Computed values

trigonal bismuth telluroiodide (space group P3m1), Vac$_{\mathrm{Bi}}^{0}$, supercell size: 27 atoms, reference: pure elements by r²SCAN+D3(BJ) => ΔE$_f$ 3.44 eV